First-principles data

r²SCAN predicts that YScRuIn [P4mm, no. 99] has an In quadrupolar coupling magnitude of 86.6 MHz and a max. NQR freq. (In) of 14.4 MHz.
r²SCAN predicts that BaGdZn3GaO7 [P63mc] has a Gd quadrupolar coupling magnitude of 19.5 MHz, a max. NQR freq. (Gd) of 9.73 MHz, an EFG tensor eigenvalue V$_{zz}$ for Zn of -4.57 ×10²¹ V/m², a η$_Q$(Zn) of 0.48, a Zn quadrupolar coupling magnitude of 13.5 MHz and a max. NQR freq. (Zn) of 3.88 MHz.
r²SCAN gives La$_2$Ir$_4$CuP$_3$ [P-4m2, no. 115] a Cu quadrupolar coupling magnitude of 2.62 MHz and a max. NQR freq. (Cu) of 1.31 MHz.
r2SCAN+U predicts that BaSrCu3CmO7 [Pmm2] has a Sr quadrupolar coupling magnitude of 39.8 MHz and a max. NQR freq. (Sr) of 6.36 MHz.
r²SCAN gives Ca$_2$Pd$_2$Pt [Immm, no. 71] a Pd quadrupolar coupling magnitude of 183 MHz and a max. NQR freq. (Pd) of 53.9 MHz.
r²SCAN predicts that ordered MnFeCoGa$_{0.5}$Al$_{0.5}$ [P-4m2, no. 115] has an Al quadrupolar coupling magnitude of 0.259 MHz and a max. NQR freq. (Al) of 0.078 MHz.
r²SCAN gives LuCoGa$_5$ [P4/mmm, no. 123] a Co quadrupolar coupling magnitude of 2.07 MHz and a max. NQR freq. (Co) of 0.443 MHz.
r2SCAN+U predicts that Li$_2$CoP$_4$O$_{12}$ [C2/c, no. 15] has a Co quadrupolar coupling magnitude of 99.6 MHz and a max. NQR freq. (Co) of 21.1 MHz.
r2SCAN+rVV10 predicts that C8H7NO3S [P21/m] has a S quadrupolar coupling magnitude of 9.57 MHz and a max. NQR freq. (S) of 4.83 MHz.
r²SCAN gives BaRu$_2$Ge$_2$ [I4/mmm, no. 139] a Ru quadrupolar coupling magnitude of 78.6 MHz, a max. NQR freq. (Ru) of 23.6 MHz, an EFG tensor eigenvalue V$_{zz}$ for Ge of 10.4 ×10²¹ V/m², a η$_Q$(Ge) of 0.00, a Ge quadrupolar coupling magnitude of 49.4 MHz and a max. NQR freq. (Ge) of 8.24 MHz.
r²SCAN gives Ca$_2$BiIrO$_8$ [Cmmm, no. 65] a Bi quadrupolar coupling magnitude of 582 MHz and a max. NQR freq. (Bi) of 89.7 MHz.
r²SCAN gives Zr2Ir3Al [P63/mmc] an Al quadrupolar coupling magnitude of 9.66 MHz and a max. NQR freq. (Al) of 2.90 MHz.
r²SCAN gives Ni$_2$TaAl [P6$_3$/mmc, no. 194] a Ta quadrupolar coupling magnitude of 2075 MHz, a max. NQR freq. (Ta) of 445 MHz, an EFG tensor eigenvalue V$_{zz}$ for Al of 4.21 ×10²¹ V/m², a η$_Q$(Al) of 0.00, an Al quadrupolar coupling magnitude of 14.9 MHz and a max. NQR freq. (Al) of 4.48 MHz.
r2SCAN+rVV10 gives Cs$_2$PaI$_4$Br$_2$ [C2/m, no. 12] an I quadrupolar coupling magnitude of 195 MHz, a max. NQR freq. (I) of 55.7 MHz, an EFG tensor eigenvalue V$_{zz}$ for Br of 6.48 ×10²¹ V/m², a η$_Q$(Br) of 0.74, a Br quadrupolar coupling magnitude of 48.4 MHz and a max. NQR freq. (Br) of 26.3 MHz.
r²SCAN gives Ti$_2$GaAl$_2$ [P4/m, no. 83] an Al quadrupolar coupling magnitude of 7.88 MHz and a max. NQR freq. (Al) of 2.21 MHz.
r²SCAN gives ZrTiNb3 [Cmcm] a Ti quadrupolar coupling magnitude of 1.22 MHz and a max. NQR freq. (Ti) of 0.253 MHz.
r²SCAN gives NaCmTiO$_4$ [P4/nmm, no. 129] a Ti quadrupolar coupling magnitude of 14.0 MHz and a max. NQR freq. (Ti) of 3.00 MHz.
r2SCAN+rVV10 predicts that Ni$_2$AsTe$_2$ [P6$_3$/mmc, no. 194] has an As quadrupolar coupling magnitude of 89.7 MHz, a max. NQR freq. (As) of 44.8 MHz, an EFG tensor eigenvalue V$_{zz}$ for Te of -6.89 ×10²¹ V/m² and a η$_Q$(Te) of 0.00.
r²SCAN gives TiTaFeRu [P4mm] a Ru quadrupolar coupling magnitude of 7.49 MHz and a max. NQR freq. (Ru) of 2.25 MHz.
r²SCAN predicts that PdCu$_3$Al$_2$ [Fddd, no. 70] has an Al quadrupolar coupling magnitude of 1.42 MHz and a max. NQR freq. (Al) of 0.377 MHz.
r2SCAN+rVV10 gives SrLaSeS [R3m] a S quadrupolar coupling magnitude of 0.406 MHz and a max. NQR freq. (S) of 0.203 MHz.
r²SCAN gives NaLaMgH$_6$ [P3, no. 143] a La quadrupolar coupling magnitude of 48.6 MHz, a max. NQR freq. (La) of 10.4 MHz, an EFG tensor eigenvalue V$_{zz}$ for Mg of 1.31 ×10²¹ V/m², a η$_Q$(Mg) of 0.00, a Mg quadrupolar coupling magnitude of 6.31 MHz and a max. NQR freq. (Mg) of 1.89 MHz.
r²SCAN gives BaZnGa2Si [Imm2] a Zn quadrupolar coupling magnitude of 8.65 MHz, a max. NQR freq. (Zn) of 2.59 MHz, an EFG tensor eigenvalue V$_{zz}$ for Si of -1.80 ×10²¹ V/m² and a η$_Q$(Si) of 0.33.
r²SCAN predicts that ScTi$_2$PtN [I4/mcm, no. 140] has a Ti quadrupolar coupling magnitude of 33.8 MHz, a max. NQR freq. (Ti) of 6.59 MHz, an EFG tensor eigenvalue V$_{zz}$ for N of 0.11 ×10²¹ V/m², a η$_Q$(N) of 0.00, a N quadrupolar coupling magnitude of 0.057 MHz and a max. NQR freq. (N) of 0.042 MHz.
r2SCAN+U gives MnGe$_2$F$_6$ [P2$_1$/c, no. 14] a Ge quadrupolar coupling magnitude of 82.0 MHz and a max. NQR freq. (Ge) of 13.6 MHz.
r²SCAN gives Sc2Co5NiB2 [P4/mbm] a Ni quadrupolar coupling magnitude of 13.0 MHz, a max. NQR freq. (Ni) of 6.48 MHz, an EFG tensor eigenvalue V$_{zz}$ for B of 0.19 ×10²¹ V/m², a η$_Q$(B) of 0.09, a B quadrupolar coupling magnitude of 0.184 MHz and a max. NQR freq. (B) of 0.092 MHz.
r2SCAN+rVV10 gives Cs$_2$RbSn$_2$Br$_7$ [I4/mmm, no. 139] a Rb quadrupolar coupling magnitude of 1.76 MHz, a max. NQR freq. (Rb) of 0.879 MHz, an EFG tensor eigenvalue V$_{zz}$ for Sn of -0.41 ×10²¹ V/m² and a η$_Q$(Sn) of 0.00.
r²SCAN predicts that CuCoAlSe$_4$ [P4$_1$22, no. 91] has a Co quadrupolar coupling magnitude of 8.30 MHz, a max. NQR freq. (Co) of 1.73 MHz, an EFG tensor eigenvalue V$_{zz}$ for Al of -0.43 ×10²¹ V/m², a η$_Q$(Al) of 0.53, an Al quadrupolar coupling magnitude of 1.52 MHz and a max. NQR freq. (Al) of 0.434 MHz.
r2SCAN+rVV10 gives Rb$_2$HfI$_4$Br$_2$ [I4/mmm, no. 139] a Hf quadrupolar coupling magnitude of 1262 MHz, a max. NQR freq. (Hf) of 270 MHz, an EFG tensor eigenvalue V$_{zz}$ for I of 20.7 ×10²¹ V/m², a η$_Q$(I) of 0.26, an I quadrupolar coupling magnitude of 345 MHz and a max. NQR freq. (I) of 102 MHz.
r²SCAN predicts that Pd$_7$SbAs$_2$ [I4/mmm, no. 139] has an As quadrupolar coupling magnitude of 12.4 MHz and a max. NQR freq. (As) of 6.22 MHz.
r²SCAN predicts that La$_2$Rh$_5$Ga$_4$ [Fmmm, no. 69] has a Ga quadrupolar coupling magnitude of 40.4 MHz and a max. NQR freq. (Ga) of 21.3 MHz.
r²SCAN gives Pt$_5$Al$_2$Ge [Pbam, no. 55] a Ge quadrupolar coupling magnitude of 42.9 MHz and a max. NQR freq. (Ge) of 6.85 MHz.